Calculated properties

β-Si3N4(0001) with 6.0 Si-H and 6.0 NH per nm², reaction Si-H* + BuSH → Si-SBu* + H2 (BuSH = butanethiol), 1.50 nm² cell, gas at 10 Pa / transition-state theory on HSE06-D3(BJ)//r2SCAN+rVV10 (remark: r2SCAN+rVV10 missed its lab check on sticking probabilities) / Arrhenius activation energy E_a with the adsorbed state as initial state, T = 250 °C 2.02 eV / log10[k(250 °C)/s⁻¹] for the adsorbed precursor state reacting -7.8 / log10 of the reverse rate constant in s⁻¹ at 250 °C -11.4 / log10 of the probability of reaction per gas-surface collision at 250 °C -19.0
amorphous SiO2 with 4.1 OH per nm², reaction O-H* + HfCpCl3 → O-Hf(C5H5)Cl2* + HCl (HfCpCl3 = trichloro(cyclopentadienyl)hafnium) at a full inhibitor layer of acetic acid (bound by AcOH + OH* → C2H3O2* + H2O; 3.4 per nm²), less one molecule per cell,, 1.45 nm² cell, gas at 10 Pa / transition-state theory on rev-vdW-DF2//r2SCAN+rVV10 (remark: not checked against measurements; one patch of a glass that a learned potential made; the slab has a lower form; with estimated vibrations) / Arrhenius activation energy E_a with the adsorbed state as initial state, T = 250 °C 0.66 eV / log10[k(250 °C)/s⁻¹] for the adsorbed precursor state reacting 6.8 / log10 of the reverse rate constant in s⁻¹ at 250 °C 10.2 / Arrhenius activation energy for desorption of the gaseous product at 250 °C 0.24 eV / log10 k in s⁻¹ for the product desorption step at 250 °C 12.1 / log10 of the probability of reaction per gas-surface collision at 250 °C -4.0
amorphous Al2O3 with 7.2 OH per nm², reaction O-H* + MoO2Cl2 → O-MoO2Cl* + HCl at a full inhibitor layer of bis(dimethylamino)dimethylsilane (bound by SiMe2(NMe2)2 + H* → SiC4H12N* + C2H7N; 1.8 per nm²), 1.11 nm² cell, gas at 10 Pa / transition-state theory on optB88-vdW//r2SCAN+rVV10 (remark: not checked against measurements; one patch of a glass that a learned potential made; the slab has a lower form; with estimated vibrations) / Arrhenius activation energy E_a with the adsorbed state as initial state, T = 400 °C 1.08 eV / log10[k(400 °C)/s⁻¹] for the adsorbed precursor state reacting 5.1 / log10 of the reverse rate constant in s⁻¹ at 400 °C 8.5 / log10 of the probability of reaction per gas-surface collision at 400 °C -1.9